DFT results

Task: estimate the r2SCAN result for Na2BaAgCd2P3 (C222_1).
Answer: Eg(r2SCAN)/⟨me*⟩ 5.6 eV/mₑ